DFT results

formula	symmetry	method	result
β-lithium orthotantalate	-	r2SCAN	shear modulus 64.9 GPa; Young's modulus 161 GPa; Poisson ratio 0.24; density 5.93 g/cm³; hydrostatic bulk modulus 101 GPa; universal anisotropy index 1.1
Ni3P2	C2/m	r2SCAN	absorption of a small sphere in water (400 to 700 nm) 20 μm²/μm³; absorption of a small sphere in water (700 to 1350 nm) 5.9 μm²/μm³
orthorhombic Rb2NpO4(O2)	Immm	r2SCAN	magnetic moment 0.0 μB per atom
AuSb2O6	P21/c	HSE06	hole mass in the heaviest direction 10 m_e; hole density of states mass 5.4 m_e; effective density of valence states at 300 K 3.2e+20 per cm³